Calculated properties

Formula; Case; Method; Remark; V 2p3/2 binding energy (referenced to the vacuum level of the adsorbate-free surface, calibrated to one measured line) [eV]
α-cristobalite SiO2(101) with 4.9 single silanols per nm²; "V atom (in Cl2H2O2V; bonded to 2 O and 2 Cl, and to O of the surface) of the adsorbed product of the step O-VOCl2* + H2O → O-VCl2(OH)2* (earlier: VOCl3 binds at O-H and loses Cl as HCl), coverage 0.61 per nm²"; PBEsol ΔSCF on r2SCAN+rVV10 geometries; "its lab check passed, but had no case like this; its calibration, in a metal, may not carry over; the product may have lower forms; less sure, as electrons probably drifted into a level that the hole pulls down; less sure for a transition metal in a compound"; 523.36